Simulation summary

Formula	Symmetry	System	Theory	Bulk modulus [GPa]
TiSb	P213, cubic	using the ZrSb cell parameters	GGA-PBEsol	55